| Formula | Space group | Functional | Computed minimum vertical gap between the valence and conduction bands [eV] |
|---|---|---|---|
| stannite-type CuZn₂GaS₄ | - | HSE | 2.64 |
| tetragonal ordered MgSn₀.₅Ge₀.₅P₂ | I-4 | r²SCAN | 1.90 |